Compound; Space group; Case; Functional; Remark; Result
TiSi2 (titanium disilicide); Cmcm; point defect F_i; RPBE + defect scattering theory; not checked against measurements; residual resistivity in the dilute limit (averaged over directions) 46.3 μΩ cm per at.%
gas-phase reaction ZrPh4 → ZrPh3 + Ph; -; -; a collision-limit estimate on PBE0-D3(BJ); not checked against measurements; "log10 of an upper bound on the high-pressure rate constant in s⁻¹ (200 °C) -18.4; log10 of an upper bound on the high-pressure rate constant in s⁻¹ (300 °C) -11.7; log10 of an upper bound on the high-pressure rate constant in s⁻¹ (400 °C) -7.0"
NaNbO3 crystallized in a perovskite lattice; -; stress-free, space group Cc, pseudocubic axes a ≤ b ≤ c, single domain at 0 K and fixed strain; r2SCAN+rVV10 with PBEsol's Born charges and ε∞; "this method missed its lab check; functionals give different space groups; the cell is polar, so this may be a frozen ferroelectric's response"; "permittivity between fields of ±1 MV/cm (along a) 42.8; polarization induced by 1 MV/cm (along a, in the stiffer sense) 3.38 μC/cm²; energy density stored at 1 MV/cm (along a, in the stiffer sense) 1.58 J/cm³; polarization induced by 1 MV/cm (along a, in the softer sense) 4.01 μC/cm²; energy density stored at 1 MV/cm (along a, in the softer sense) 2.21 J/cm³"
amorphous indium gallium zinc oxide with an atomic ratio of In:Ga:Zn = 1:2:1; -; "O atom (bonded to 3 Ga; 3.37 Å from the defect) at an O vacancy holding two H (charge 0; as two H on metals; the missing O was bonded to 3 In; nearest metals In at 2.1 Å, In at 2.1 Å, In at 2.1 Å, Ga at 3.2 Å and Zn at 3.7 Å)"; r2SCAN; "not checked against measurements; a learned potential made the glass; with the core hole its sign may differ"; "initial-state O 1s binding-energy shift (relative to its element's mean in the defect-free film) 0.42 eV; initial-state O 1s binding-energy shift (relative to the same atom without the defect) 0.33 eV"
orthorhombic antipolar ZrO2 (space group No. 61, Pbca) containing strontium on 3.12% of its cation sites and charge-balancing oxygen vacancies on 1.56% of its O sites; -; clamped to the polar phase's (001) plane at -1% biaxial strain, in its own lowest orientation, one quasi-random Zr31SrO63 cell; PBEsol; not checked against measurements; "shortest edge of the pseudocubic cell 5.005 Å; middle edge of the pseudocubic cell 5.123 Å; longest edge of the pseudocubic cell 5.214 Å"
Si adatom on the Si-terminated (011) surface of MnP-type RhSi; -; ideal cut, lowest-energy termination; PBEsol + transition-state theory with r2SCAN vibrations; the same calculation in r2SCAN missed its lab check on pure metals' adatoms; "log10 of the defect's own diffusion coefficient in cm²/s at 300 °C (across [100]) -10.0; log10 of the surface mass-transport diffusivity δD in cm³/s at 100 °C (across [100], stoichiometric crystal) -28.2; log10 of the surface mass-transport diffusivity δD in cm³/s at 300 °C (across [100], stoichiometric crystal) -21.9; log10 of the surface mass-transport diffusivity δD in cm³/s at 400 °C (across [100], stoichiometric crystal) -20.1"
amorphous HfO2 with 6.7 OH per nm²; -; "reaction O-H* + HfCp2Cl2 → O-Hf(C5H5)2Cl* + HCl (HfCp2Cl2 = dichlorobis(cyclopentadienyl)hafnium) at a full inhibitor layer of butanethiol (bound by BuSH + OH* → C4H9S* + H2O; 3.3 per nm²), less one molecule per cell,, 1.19 nm² cell, gas at 10 Pa"; transition-state theory on HSE06-D3(BJ)//r2SCAN+rVV10; "not checked against measurements; from a constrained structure, not a true saddle; one patch of a glass that a learned potential made; with estimated vibrations"; log10 of the reaction probability per collision (250 °C) -0.1
B(NMe2)3 adsorbed on α-cristobalite SiO2(101) with 4.9 single silanols per nm²; -; coverage 0.61 per nm², intact; r2SCAN+rVV10; -; "shortest hydrogen bond (O-H···N, from the surface's H to the acceptor) 1.88 Å; largest change in B-N bond length on adsorption 0.018 Å; largest change in C-N bond length on adsorption 0.014 Å"
CO2* dissociation to CO* + O* on O/Ru(10-15) with an initial coverage of 8.9 O atoms/nm²; -; 1.35 nm² cell; harmonic transition-state theory on r2SCAN+rVV10//rev-vdW-DF2; "the same calculation in rev-vdW-DF2 missed its lab check on clean surfaces' barriers; the barrier may be too high, as the path starts above the reactants' lowest state; the layer rearranges into a higher form than its reference, and a lower one may exist; the search may have missed a lower arrangement of the layer"; "log10 of the forward rate constant in s⁻¹ (200 °C) 0.8; log10 of the forward rate constant in s⁻¹ (300 °C) 2.7; log10 of the forward rate constant in s⁻¹ (400 °C) 4.0; log10 of the reaction probability per collision from the gas (300 °C, if the layer doesn't block it) -7.7"
NH3 adsorbed on bare α-Al2O3(0001); -; coverage 0.73 per nm², intact; r2SCAN+rVV10; -; "deformation energy of the surface 0.28 eV; deformation energy of the adsorbate 0.01 eV; interaction energy of the deformed adsorbate and surface -2.12 eV; nonlocal dispersion term of the adsorption energy -0.11 eV; zero-point energy change on adsorption 0.12 eV; highest harmonic wavenumber of the adsorbate 3567 cm-1"
gaseous Mo(C2Me2)(CO)4; -; name: (2-butyne)tetracarbonylmolybdenum; PBE0-D3(BJ)//ωB97X-D3(BJ); not checked against measurements; "vertical ionization energy 7.54 eV; adiabatic ionization energy 7.33 eV; vertical electron affinity 0.61 eV; adiabatic electron affinity 0.91 eV; anion vertical detachment energy 1.73 eV"
TiAl (titanium aluminide); P4/mmm; C at a vacancy trap on the Ti sublattice, C next to 2 Al and 3 Ti, including the vacancy's formation, C taken from diamond, removed Ti referred to the pure element; r2SCAN; "not checked against measurements; run without spin, though r2SCAN would give the crystal moments; a site further from the vacancy may bind it more"; solution energy (without zero-point energy) 1.69 eV
gaseous CuI; -; name: copper monoiodide; r2SCAN-D4//ωB97X-D3(BJ); "not checked against measurements; probably a little low, as the bonds to iodine come out too short"; "vertical electron affinity 1.54 eV; anion vertical detachment energy 1.72 eV"
diamond cubic silicon; -; migration of the He interstitial, path: the lowest for long-range travel, charge 0; r2SCAN; this method missed its lab check; "migration barrier at a hydrostatic volume change of -1.5% 0.771 eV; migration barrier at a hydrostatic volume change of +1.5% 0.737 eV; migration barrier at -2% biaxial strain in the (001) plane in the most favourable orientation 0.778 eV; migration barrier at +2% biaxial strain in the (001) plane in the most favourable orientation 0.720 eV; migration barrier at -1% strain under uniaxial stress along [110] in the most favourable orientation 0.737 eV; migration barrier at +1% strain under uniaxial stress along [110] in the most favourable orientation 0.725 eV"
4H-SiC; P63mc; interstitial C, net spin 0 μB at charge +2 and 1 μB at charge +1; HISS; such values missed their lab check; "relaxation energy (charge +2, from the geometry of charge +1) 0.60 eV; Huang Rhys factor (charge +2, from the geometry of charge +1) 9.0; effective phonon energy (charge +2, along the +2/+1 configuration coordinate) 62 meV; relaxation energy (charge +1, from the geometry of charge +2) 0.59 eV; Huang Rhys factor (charge +1, from the geometry of charge +2) 8.5; effective phonon energy (charge +1, along the +2/+1 configuration coordinate) 64 meV"
pristine GaN(10-10) surface with −3.0% strain applied in the surface plane; -; neutral C atom on N's site, 1.24 nm² cell; r2SCAN+rVV10; this method missed its lab check; "segregation energy from the sixth atomic layer to the top atomic layer (negative if favourable) -0.62 eV; segregation energy from the sixth atomic layer to the second atomic layer (negative if favourable) -0.43 eV; segregation energy from the sixth atomic layer to the third atomic layer (negative if favourable) -0.09 eV; segregation energy from the sixth atomic layer to the fourth atomic layer (negative if favourable) -0.04 eV"